crystal	space group	theory	remark	ratio of bulk modulus to shear modulus	longitudinal wave speed cL [km/s]	transverse wave speed cT [km/s]	average sound speed v_avg [km/s]	θD [K]	κL,min [W/m·K]
AgAuSb2Sr2	P-6m2, no. 187	r2SCAN+rVV10	metallic, and in good metals electrons carry most of the heat	1.65	3.66	2.12	2.35	231	0.48
AuBi2Hf6	P-62m, no. 189	DFT-r2SCAN	metallic, and in good metals electrons carry most of the heat	2.23	3.74	1.98	2.21	234	0.54
Ba4InIrO8	Cmmm, no. 65	DFT-r2SCAN	-	2.15	4.87	2.61	2.91	342	0.87
BaMgSr6	Amm2, no. 38	DFT-r2SCAN	metallic, and in good metals electrons carry most of the heat	2.27	2.66	1.40	1.57	125	0.22